Si on Zr's site in a stack of orthorhombic Hf0.5Zr0.5O2 between W(001) electrodes with 6.0 more O per nm², 3.5 Å from the electrode's outer plane at interface 1, in the orthorhombic Hf0.5Zr0.5O2, at a site bonded to 7 O, 7.5×10¹³ per cm²; hybrid DFT (HSE06) (remark: one site in one model; the defect moves or rebonds away from this site); defect-to-electrode electron transfer (Bader charge analysis) -0.04; Q$_{Bader}$(Si) 3.28 e